DFT results

Cs2PtP2 (Cmcm); SCAN+rVV10; formation energy: -0.7 eV per atom
GaPtNb (F-43m, no. 216); LDA; shear modulus (Hill average): 74.66 GPa; Young's modulus (Hill average): 198.5 GPa; elastic constant C11: 263.0 GPa; elastic constant C12: 159.3 GPa; elastic constant C44: 95.31 GPa
Sc$_{6}$Se$_{3}$Te$_{2}$O (C2/m, no. 12); HSE06; formation energy: -1.7 eV per atom
Pd$_{3}$NaB (P6/mmm, no. 191); HSE06 (remark: without LO-TO splitting); highest zone-center phonon frequency: 590 cm⁻¹
TiHf$_{2}$SiO$_{8}$ (I-4m2, no. 119), at 9 GPa; r²SCAN; change in volume: -3.658 %
Fe$_{2}$CaSi$_{2}$ (I4/mmm, no. 139); r²SCAN; net magnetic moment: 0.8 μB per atom
AgMoFr$_{2}$I$_{6}$ (Fm-3m, no. 225); r²SCAN; lowest optical phonon at the zone centre (negative if imaginary): 15.05 cm⁻¹
L21-AlNi$_{2}$Ti; EAM (force field) (remark: without LO-TO splitting); highest zone-center phonon frequency: 261 cm⁻¹
Al$_{7}$NP$_{3}$As$_{3}$ (R3m, no. 160); WC (remark: doubtful: it includes the strain energy of another functional's geometry); formation energy: -0.5 eV per atom
K2HfF4BrCl (Cm), at 6 GPa; PBEsol; calculated band gap: 5.0 eV
cristobalite-type AlPO4 (I-4), +0.75% uniaxial strain along [100]; r²SCAN; lowest optical phonon at the zone centre (negative if imaginary): 117.5 cm⁻¹
Cs$_{2}$Mg$_{2}$PBi (P4mm, no. 99); PBEsol; lowest optical phonon at the zone centre (negative if imaginary): 49.17 cm⁻¹
GaZnHfMg (Pmmm, no. 47); HSE06; bulk modulus: 92 GPa
GaZn$_{2}$ (P-3m1, no. 164); MACE-MPA-0 (machine-learned potential); volume: 17 Å³ per atom
PbSrP (P4/nmm, no. 129); vdW-DF-cx (remark: doubtful: it includes the strain energy of another functional's geometry); formation energy: -0.8 eV per atom
Zr3SSe5 (P3m1), on the lattice of Sn3SSe5; HSE06+D3(BJ); calculated band gap: 1.1 eV
AlB$_{2}$P$_{3}$ (P3m1, no. 156); HSE06; formation energy: -0.3 eV per atom
CoB (I4$_{1}$/amd, no. 141); r²SCAN; resistivity at 300 K: 47 μΩ cm [experiment: CoB (Pnma): resistivity = 76 μΩ cm (298 K)]
Cs$_{2}$TeCl$_{4}$I$_{2}$ (I4/mmm, no. 139), at 3 GPa; PET-OMat-S (machine-learned potential); volume: 33 Å³ per atom
InPd (Pm-3m, no. 221), +2.25% uniaxial strain along [111], other dimensions held; MACE-MPA-0 (machine-learned potential); energy relative to the unstrained cell: 3.995 meV/atom; uniaxial stress, positive in tension: 2.999 GPa
PbScMg$_{2}$ (P4/mmm, no. 123); rVV10; volume: 23 Å³ per atom
SrGeSeO6 (P312); LDA; mean electron effective mass: 0.54 electron masses
Ga$_{2}$Pt$_{4}$CaSr$_{3}$ (C2, no. 5); r2SCAN+SOC; density of states within about 0.4 eV of the Fermi level: 0.408 states/eV per atom; energy of mixing from Ca2Pt2Ga and Sr2Pt2Ga in the Immm structure: 7.929 meV/atom
Be$_{2}$LiNaSb$_{2}$ (P-3m1, no. 164); MACE-MPA-0 (machine-learned potential); lowest optical phonon at the zone centre (negative if imaginary): 59.28 cm⁻¹
Bi$_{4}$S$_{3}$OCl$_{4}$ (P3m1, no. 156); DD-RSH-CAM; calculated band gap: 2.6 eV
AgPd$_{2}$Sc (P4/mmm, no. 123); PET-OMat-S (machine-learned potential); bulk modulus: 127 GPa
Al$_{2}$Ga$_{2}$InSb$_{5}$ (I-4m2, no. 119); PET-OMat-S (machine-learned potential); elastic constant C44: 32.97 GPa; Poisson's ratio (Hill average): 0.258; Vickers hardness (empirical estimate): 3.790 GPa; longitudinal speed of sound in a polycrystal: 3.977 km/s; transverse speed of sound in a polycrystal: 2.273 km/s; elastic Debye temperature: 238.5 K
Mg2TaN3 (C2/m); HSE06 (remark: doubtful: it includes the strain energy of another functional's geometry); formation energy: -1.2 eV per atom
Zr3N2 (R-3m), at 4.5 GPa; PET-OMat-S (machine-learned potential); volume: 14 Å³ per atom
MgO (R3m, no. 160); PET-OMAD-S (machine-learned potential); lowest optical phonon at the zone centre (negative if imaginary): 136.9 cm⁻¹
Sn$_{2}$Au (Pnnm, no. 58), +3% biaxial strain in the (010) plane; TPSS; density of states within about 0.2 eV of the Fermi level: 0.463 states/eV per atom
MgNa$_{2}$SiSe$_{4}$ (I-42m, no. 121); LDA+SOC; formation energy: -0.9 eV per atom